First-principles data

Compound, Symmetry, Theory, Remark, Result
Sr2LaIrO6, "C2/m, No. 12", r2SCAN, -, bulk modulus B0 132 GPa
Na3Sr2EuBiP2, "Amm2, No. 38", r2SCAN+rVV10, -, conduction-band effective mass along a 0.10 m_0; electron m* (∥ c) 0.52 m_0; electron effective mass along b 0.70 m_0
LaCuMgS3, "P21/m, No. 11", r2SCAN, -, electron DOS mass mde 0.66 m_0; effective conduction band density of states (300 K) 1.3e+19 cm⁻³; CB1–CB2 separation 0.36 eV; effective mass of a hole (m*h) 1.7 m_0; hole density-of-states effective mass 3.6 m_0; Nv at 300 K 1.7e+20 cm⁻³
RhRuS4, "P21/c, No. 14", r2SCAN, "metallic, and in good metals electrons carry most of the heat", ratio of bulk to shear moduli (K/G) 1.80; compressional wave velocity 6.68 km/s; transverse sound velocity 3.77 km/s; average speed of sound 4.19 km/s; θD 504 K; minimum lattice thermal conductivity 1.3 W m⁻¹ K⁻¹
Y3C2Bi, "P63/mmc, No. 194", r2SCAN, -, Y-4d N(EF) per eV per Y atom 0.37; C-2p N(EF) per eV per C atom 1.01; Bi-6s N(EF) per eV per Bi atom 0.018; Bi-6p N(EF) per eV per Bi atom 0.41
C10H8Cl2N2S2Sn, C2/c, r2SCAN+rVV10, -, Cl 3p PDOS per atom integrated over occupied states 5.5; band center ε_3p − E_VBM of occupied Cl states -2.22 eV
Mg6Bi3Sb, Cmc21, r2SCAN+rVV10, -, Sb 5p PDOS per atom integrated over occupied states 4.9; band center ε_5p − E_VBM of occupied Sb states -1.80 eV
V5MoAl2, P-4m2, r2SCAN, -, enthalpy of formation -0.20 eV per atom
tetragonal Ho2Ge2O7, -, r2SCAN, -, ⟨q_Bader⟩(Ho) 2.26 e; ⟨q_Bader⟩(Ge) 2.48 e; ⟨q_Bader⟩(O) -1.35 e
Rb2U3Se8, "C2/m, No. 12", r2SCAN+rVV10, -, band center ε_4p − E_VBM of occupied Se states -2.22 eV
Sr2Co(SeO3)3, "P-1, No. 2", r2SCAN+U, -, hole effective mass mh* at 20° from [010] 11 m_0; hole eff. mass (14° from [011]) 25 m_0
Mg3Pd2Cu, "P4/mmm, No. 123", r2SCAN, -, Mg–Cu nearest-neighbor distance 2.71 angstrom; Mg–Pd nearest-neighbor distance 2.72 angstrom
BaGd2ZnO5, "Pnma, No. 62", r2SCAN, -, C11 233 GPa; C12 74.1 GPa; C13 95.4 GPa; C22 280 GPa; C23 72.6 GPa; C33 206 GPa
Sr2VN3, "C2/c, No. 15", HSE06, -, calculated VBM–CBM gap 2.55 eV
C14H14O3, "P-1, No. 2", r2SCAN+rVV10, -, ⟨q_Bader⟩(C) 0.13 e; ⟨q_Bader⟩(H) 0.13 e; ⟨q_Bader⟩(O) -1.21 e
Ti2Pd4Cu3, "C2/m, No. 12", r2SCAN, -, Vzz(Ti) 1.81 ×10²¹ V/m²; electric field gradient asymmetry η at the titanium nucleus 0.41; magnitude of e²qQ/h at the Ti site 10.8 MHz; Ti NQR frequency ν_NQR (highest line) 2.28 MHz
Zr6CoZn2, "P-62m, No. 189", r2SCAN, -, N(EF) 1.09 per eV per atom
Rh3Zn2, "P4/mmm, No. 123", r2SCAN, -, plasma frequency 4.93 eV; square root of the mean-square Fermi velocity 4.69 ×10⁵ m/s; ρ0 × λ 10.3 ×10⁻¹⁶ Ω m²; lowest Drude plasma frequency 2.92 eV; ħω_p (max) 5.67 eV; best-axis ρλ 7.71 ×10⁻¹⁶ Ω m²
K2PuZrTe4, "P2/m, No. 10", r2SCAN+rVV10, -, DOS at the Fermi level (SOC included) 0.52 per eV per atom
CoPt4, "I4/mmm, No. 139", r2SCAN, -, shear elastic modulus 82.6 GPa; modulus of elasticity in tension 224 GPa; transverse contraction ratio 0.35; density ρ 19.2 g/cm3; K 253 GPa; universal anisotropy 0.98
Sc2Rh4ZnAl, "P4/mmm, No. 123", r2SCAN, -, Sc 3d PDOS per atom integrated over occupied states 1.8; occupied Sc 3d band centre relative to EF -2.58 eV; Rh 4d PDOS per atom integrated over occupied states 8.5; occupied Rh 4d band centre relative to EF -2.41 eV; Zn 3d PDOS per atom integrated over occupied states 10; occupied Zn 3d band centre relative to EF -6.74 eV
Rb3OsO5, "Cmcm, No. 63", r2SCAN, -, energy offset ΔE to the next same-spin valence band 0.00 eV
Mg2MnHfO6, "R3, No. 146", r2SCAN+U, -, Mn 3d PDOS per atom integrated over occupied states 4.8; band center ε_3d − E_VBM of occupied Mn states -3.58 eV; Hf 5d PDOS per atom integrated over occupied states 1.7; band center ε_5d − E_VBM of occupied Hf states -3.23 eV; O 2p PDOS per atom integrated over occupied states 5.1; band center ε_2p − E_VBM of occupied O states -2.14 eV
ordered In0.25Ga0.5Al0.25, "P4/mmm, No. 123", r2SCAN, -, ⟨q_Bader⟩(In) 0.13 e; ⟨q_Bader⟩(Ga) -0.35 e; ⟨q_Bader⟩(Al) 0.57 e